Calculations on MnIrO<sub>4</sub> (Cmmm) with r²SCAN+U yield an average volume per atom of 10.2 Å^3/atom.
Calculations on La12Fe6Sb (Im-3) with DFT-r2SCAN yield an average atomic basin volume of lanthanum from Bader analysis of 29.3 Å3, an average atomic basin volume of iron from Bader analysis of 24.5 Å3 and an average atomic basin volume of antimony from Bader analysis of 47.8 Å3.